| Compound | Case | Theory | Shortest Mg–C bond length (central atom to ligand) [Å] | Longest Mg(center)–C(ligand) distance [Å] | ∠(C–Mg–Cp_cent) [deg] |
|---|---|---|---|---|---|
| gaseous MgCp(vinyl) | name: (cyclopentadienyl)(vinyl)magnesium | ωB97X-D3(BJ) | 2.066 | 2.316 | 178 |